single Ti adatom at a close-packed step of fcc Co(100) / RPBE (remark: the same calculation in r2SCAN+rVV10 missed its lab check on barriers) / E_d on the upper terrace (hop mechanism): 0.362 eV / step-edge diffusion barrier (hopping along the step's foot): 0.186 eV / step-edge crossing barrier for a downward hop, referenced to the adatom at the upper edge: 0.891 eV / Ehrlich–Schwöbel barrier via hopping (saddle-point energy at the step minus that on the terrace): 0.634 eV / E_ex for descent of the step (from the upper edge): 0.510 eV / E_ES (exchange), descent saddle relative to terrace saddle: 0.253 eV
H-terminated Si(110) (one H per surface Si) after addition of 3.2 HCl per nm², recoil ejection of H from the surface, H coordinated to 1 Si of the surface, topmost atom 0.97 Å higher, H kicked straight out along the normal, lateral cell area 1.25 nm², 0 K / r2SCAN meta-GGA (remark: Bader's method divides the host's own bonds unreliably) / average QTAIM charge of the Si atoms directly bonded to it before the impulse: 1.87 e
TiAl₃ (space group I4/mmm, #139), argon interstitial migration, minimum-energy state with Ar replacing and expelling an Al atom, at the highest saddle for diffusion within the (001) plane, 4 Al and 2 Ti around Ar, displaced host Al / r2SCAN meta-GGA / Bader charge on Ar: -0.56 e / V_Bader(Ar): 16.2 Å³
wurtzite ZnO(10-10) bearing 11.9 F per nm² after fluorination, surface F atom (bonded to 3 Zn; 1.2 Å below the adsorbate-free surface's top heavy atom; one of 2 alike) beside reacted HBr (split into Br (on Zn) and H (on O)), coverage = 0.75/nm2 / r2SCAN ΔSCF on r2SCAN+rVV10 geometries (remark: its lab check passed, but had no case like this; the surface is metastable, as it has a lower form; other products may be lower) / F 1s core ionization energy (relative to the vacuum level of the surface with no adsorbate, calibrated using one experimental peak): 691.33 eV
amorphous mixed oxide of indium, gallium and zinc in the atomic proportions 1:3:2, O atom (bonded to 1 In and 3 Ga; 1.83 Å from the defect) at an O vacancy (charge +2; the missing O was bonded to 1 In and 2 Ga; nearest metals In at 2.2 Å, Ga at 2.4 Å, Ga at 2.8 Å, Ga at 2.9 Å and Zn at 3.0 Å) / LAK on r2SCAN geometries (remark: such values missed their lab check; a learned potential made the glass) / nuclear quadrupole coupling constant C_Q of ¹⁷O: 1.55 MHz
O interstitial near the SiO₂/4H-SiC(11-20) interface, interface 2, site 7.4 Å inside 4H-SiC, bonding (1C, 1Si) at 0 and 4Si at -2 / HSE06 hybrid DFT (remark: one site in one model) / net spin moment, q = -2: 0.00 Bohr magnetons / nearest-neighbour distance of the O atom (O–Si), q = -2: 1.766 angstrom / IAO partial charge on O (charge state -2): -0.90 e
amorphous mixed oxide of indium, gallium and zinc in the atomic proportions 4:1:1, O atom (bonded to 4 In; 2.46 Å from the defect) at interstitial H (charge -1; as a hydroxyl; nearest metals Ga at 2.4 Å, In at 2.7 Å, In at 2.7 Å, In at 2.9 Å and In at 3.1 Å) / r2SCAN meta-GGA (remark: such values missed their lab check; a learned potential made the glass; metals trap two of the electrons, and in HSE06 such forms are almost never as stable as charge +1; includes a lasting rearrangement of the glass) / nuclear quadrupole coupling constant C_Q of ¹⁷O: 2.76 MHz / quadrupolar asymmetry: 0.57
H₂O on (CH₃)₃CN/Mo(321) at a precoverage of 3.0 (CH₃)₃CN/nm², lateral cell area: 1.67 nm² / rev-vdW-DF2 (remark: this method missed its lab check on clean surfaces; the layer rearranges into a lower form than its reference; the search may have missed a lower arrangement of the layer; the clean surface's cell may differ in width) / adsorption energy difference from the bare surface (positive if weaker): 0.08 eV